DFT results

hexagonal Ir₃DyB₂ in P6/mmm / r²SCAN / heat of formation: -0.77 eV per atom
hexagonal AlSc₃ in P6₃/mmc / r²SCAN / heat of formation: -0.29 eV per atom
monticellite (CaMgSiO4) in Pnma / r2SCAN+rVV10 / heat of formation: -3.26 eV per atom; vs experiment: formation enthalpy -2253.1 kJ/mol (monticellite, 298 K)
rock-salt CoO in Fm-3m / r²SCAN / heat of formation: -1.07 eV per atom; vs experiment: formation enthalpy -239.3 kJ/mol (cubic, 298 K)
orthorhombic Fe₄YSi₂ in Pnnm / r²SCAN / heat of formation: -0.39 eV per atom
tetragonal Ga₂Ta₅Si in I4/mcm / r²SCAN / heat of formation: -0.44 eV per atom
BaSrInSbO6 in F-43m / r2SCAN+rVV10 / heat of formation: -2.47 eV per atom
CsSmSiS4 in P212121 / r²SCAN / heat of formation: -1.69 eV per atom
Rb10O3Br4 in I4/mmm / r2SCAN+rVV10 / heat of formation: -1.53 eV per atom
Ba2CdTe3 in Pnma / r2SCANh / heat of formation: -1.65 eV per atom
rhombohedral AlZn₃Zr₂ in R3̄m / r2SCAN+rVV10 / heat of formation: -0.45 eV per atom
orthorhombic CdHgAsI in Pmma / r2SCAN+rVV10 / heat of formation: -0.31 eV per atom
orthorhombic As₄Se₃S₃ in Pmc2₁ / r2SCAN+rVV10 / heat of formation: -0.10 eV per atom
monoclinic Ga₁₃Fe₄ in C2/m / r²SCAN / heat of formation: -0.02 eV per atom
tetragonal Ni₂LuSi₂ in I4/mmm / r²SCAN / heat of formation: -0.84 eV per atom
triclinic NbSe₅ in P1̄ / r2SCAN+rVV10 / heat of formation: -0.41 eV per atom
tetragonal IrTa₈ in I4/mmm / r²SCAN / heat of formation: -0.22 eV per atom
orthorhombic CoFeZr in Imma / r²SCAN / heat of formation: -0.21 eV per atom
monoclinic Ir₈Ge₈Cl in Cm, no spin / r²SCAN / heat of formation: -0.13 eV per atom
orthorhombic In₃Hf₂Mg₃ in Pmmm / r²SCAN / heat of formation: -0.19 eV per atom
YBiTe3 in R3m / r2SCAN+rVV10 / heat of formation: -0.95 eV per atom
monoclinic GdI₃ in C2/m / r2SCAN+rVV10 / heat of formation: -1.59 eV per atom; vs experiment: GdI3 (R-3): formation enthalpy -1.6 eV/atom (298 K)
monoclinic Ti₅Mg₄GeO₁₆ in Cm / r2SCANh / heat of formation: -3.06 eV per atom
monoclinic BaS₂ in C2/c / r2SCAN+rVV10 / heat of formation: -1.69 eV per atom